First-principles data

Crystal	Case	Theory	Remark	¹¹⁵In isotropic hyperfine coupling constant [MHz]	A_min(¹¹⁵In) (hyperfine principal value of smallest magnitude) [MHz]	Second-strongest principal hyperfine coupling to the indium-115 nucleus [MHz]	Principal ¹¹⁵In hyperfine coupling constant of greatest magnitude [MHz]
InGaZnO₄ in the amorphous phase	In atom (neighbours O at 2.04, 2.17, 2.18, 2.25, 2.32 and 2.56 Å; nearest metal Zn at 3.12 Å; 5.46 Å from the defect) at an O vacancy (charge +1; the missing O was bonded to 1 Ga and 2 Zn; nearest metals Ga at 1.7 Å, Zn at 2.1 Å, Zn at 2.4 Å, Ga at 3.2 Å and Ga at 3.4 Å)	HSE06 on r2SCAN geometries	not checked against measurements; a learned potential made the glass; it may ionize in a larger cell; this method's Ga and In couplings were 30 to 70% too small in two measured radicals; the isotropic part lacks core polarization; this form is never the stable one in HSE06	65.2	63.8	63.9	67.9
non-crystalline In-Zn oxide of metal composition In:Zn = 1:2	In atom (neighbours O at 2.06, 2.09, 2.10, 2.10 and 2.32 Å; nearest metal Zn at 2.85 Å; 2.62 Å from the defect) at interstitial H (charge 0; as H on metal; nearest metals Zn at 2.2 Å, In at 2.5 Å, In at 2.6 Å, In at 2.9 Å and Zn at 3.0 Å)	DFT-r2SCAN	a learned potential made the glass; the structure isn't a minimum in HSE06; this method's Ga and In couplings were 30 to 70% too small in two measured radicals; the isotropic part lacks core polarization; this form is never the stable one in HSE06	-73.7	-72.8	-73.9	-74.4
non-crystalline In-Zn oxide of metal composition In:Zn = 2:1	In atom (neighbours O at 2.06, 2.11, 2.12, 2.15 and 2.20 Å; nearest metal In at 3.13 Å; 2.78 Å from the defect) at interstitial H (charge 0; as H on metal; nearest metals Zn at 1.7 Å, Zn at 2.4 Å, In at 2.8 Å, In at 3.1 Å and Zn at 3.2 Å)	HSE06 on r2SCAN geometries	a learned potential made the glass; the structure isn't a minimum in HSE06; this method's Ga and In couplings were 30 to 70% too small in two measured radicals; the isotropic part lacks core polarization; this form is never the stable one in HSE06	-41.4	-40.4	-41.6	-42.2
a-InGaZnO (In:Ga:Zn = 2:3:1)	In atom (neighbours O at 2.08, 2.11, 2.12, 2.13 and 2.20 Å; nearest metal Zn at 3.06 Å; 3.22 Å from the defect) at an O vacancy (charge +1; the missing O was bonded to 1 In and 2 Ga; nearest metals Ga at 1.9 Å, In at 2.6 Å, Ga at 2.8 Å, In at 3.2 Å and Ga at 3.5 Å)	HSE06 on r2SCAN geometries	not checked against measurements; a learned potential made the glass; it may ionize in a larger cell; this method's Ga and In couplings were 30 to 70% too small in two measured radicals; the isotropic part lacks core polarization; this form is never the stable one in HSE06	131	130	130	131